First-principles data

r2SCAN predicts that the (114) surface of ScMn2Ga5 (I4/mmm) (remark: on (114), with the saddle 0.12 eV below the gas) has an activation barrier Ea for dissociative adsorption of H2O(g) calculated with the r2SCAN functional of 0.00 eV.

the study of a defect (r2SCAN+rVV10, against HSE06's band edges, with one trapped carrier's self-interaction removed) gives interstitial H in AgC2N3 (P3121) an energy of formation of the defect with the Fermi energy at the gap centre, in the growth limit that favours it of 1.60 eV.

r2SCAN gives CaBi4O9 (P2/c) a crystallographic density Dx of 8.23 g/cc, a decomposition energy (negative if stable) of 26 meV atom⁻¹ and a cohesion energy of 4.04 eV atom⁻¹.

r2SCAN+rVV10 predicts that Ba4Mg3Al5 (P6_3/mmc) has a mean atomic volume of 29 A^3/atom.

r2SCAN+rVV10 gives the (111) facet of Ca8N5 (F-43m) a surface energy per unit area of 0.8 J m⁻².

r2SCAN gives the (001) facet of stannite-type Cu2HgSnTe4 a surface energy per unit area of 0.3 J m⁻².

r2SCAN+rVV10 gives the (130) facet of Ti3CuO (Cmcm) a surface energy per unit area of 2.1 J m⁻².

r2SCAN gives ScInS3 (I41md) a mean atomic volume of 23 A^3/atom.

r2SCAN predicts that NbFeGe (P-62m) has a ΔHf of -0.3 eV atom⁻¹.

r2SCAN gives the (010) facet of α-Na2UO4 a surface energy per unit area of 0.5 J m⁻².

r2SCAN+rVV10 gives ordered Sn0.5Ge0.5O2 (P-42_1m) a ΔHf of -1.9 eV atom⁻¹.

r2SCAN+rVV10 gives AlTe (P6_3/mmc) a mean atomic volume of 31 A^3/atom.

HSE06 gives MgCl4 (R-3m) a calculated E_gap of 3.5 eV.

r2SCAN0 gives Ba11Sr4ScO16 (I4/mmm) a net magnetic moment μ of 0.0 Bohr magnetons per atom.

r2SCANh gives Y6Bi17CrO36 (P1) (remark: the magnetic order is undecided) a net magnetic moment μ of 0.1 Bohr magnetons per atom.

r2SCAN gives PbCu16B14PoSe32 (I-4) a mean atomic volume of 18 A^3/atom.

r2SCAN+rVV10 predicts that Ba2SiTe2S2 (P2_1/m) has a mean atomic volume of 31 A^3/atom.

r2SCAN gives the (11-20) facet of Ti9O2N4 (P-3c1) a surface energy per unit area of 2.6 J m⁻².

PBEsol predicts that the (01-15) surface of Rb6PdGe2 (R-3m) has a surface energy per unit area of 0.2 J m⁻².

r2SCAN predicts that MoFeB (Pnma) has a mean atomic volume of 10 A^3/atom.

r2SCAN+rVV10 gives Ag2MoBr6 (R-3) a modulus of elasticity in shear of 9 GPa and an elastic modulus (E) of 24 GPa.

r2SCAN predicts that Sc8Ti9TaB36 (R-3m) has a modulus of elasticity in shear of 247 GPa and an elastic modulus (E) of 548 GPa.

r2SCAN+rVV10 predicts that Ca2Pt2In (C2/c) has a calculated E_gap of 0.0 eV.

r2SCAN predicts that Li2Ca6Tl (P-62m) has a modulus of elasticity in shear of 6 GPa and an elastic modulus (E) of 17 GPa.

Experiment gives As2Se3 (P21/c) an optical gap of 2.0 eV (monoclinic, single crystal, 10 K, direct-transition fit to absorption edge). HSE06 predicts that monoclinic As2Se3 (P2_1/c) has a calculated E_gap of 2.0 eV.

PBEsol predicts that Ti2GaC MAX phase has a modulus of elasticity in shear of 118 GPa and an elastic modulus (E) of 280 GPa.

r2SCAN+rVV10 gives ordered MgTe0.8S0.2 (I-4) a mean atomic volume of 31 A^3/atom.

the study of a defect (r2SCAN+rVV10, against HSE06's band edges, with one trapped carrier's self-interaction removed) gives P on Te's site in MgCdTe2 (P-4m2) an energy of formation of the defect with the Fermi energy at the gap centre, in the growth limit that favours it of 0.68 eV.

the study of adsorption in HSE06+D4 (starting from r2SCAN+rVV10's structures) gives the (100) surface of BaAg2GeS4 (I-42m) (slab: large) an adsorption energy ΔE_H calculated with HSE06+D4 of 1.13 eV.

HSE06, as a correction to r2SCAN+rVV10 predicts that the (010) facet of SrNb2O4 (Pbcm) has a HSE06 ionization potential of 2.16 eV and an electron affinity χ calculated with HSE06 of 0.23 eV.

r2SCAN+rVV10 predicts that Fe5Ge (P-3m1) has a largest site-resolved magnetic moment of 2.78 μB, a saturation magnetisation μ_0M_s of 2.11 T, a modulus of the electron spin polarization P(EF) of 48 % and a min(E_non-FM) − EFM of 65 meV per magnetic atom.

G0W0 with the Bethe-Salpeter equation (from r2SCAN) predicts that Ba2PdH4 (Pnma) has a calculated optical band gap (G0W0-BSE) of 2.32 eV, a lowest direct exciton energy (G0W0+BSE) of 2.40 eV and a calculated excitonic binding energy entering the optical bandgap of 0.24 eV.